Q: What does LDA give for the bcc In (111) surface (thickness t = 8.6 Å) (remark: doubtful)?
A: The density of states within about 0.2 eV of the Fermi level is 0.386 states/eV per atom.

Q: What does PBE+D3(BJ) give for ZrSnTe4 in P2/m?
A: The volume is 30.3 Å³/atom.

Task: estimate the r²SCAN result for a neutral calcium monovacancy (VCa) in CaCuP in #194 (supercell of 24 atoms).
Answer: mean outward shift of the defect site's first shell of neighbours -0.019 Å and largest shift of a host atom 0.076 Å

Task: estimate the GLLB-SC result for Mg₆P₃BrCl₂ in #155.
Answer: electron effective mass 0.36 m_e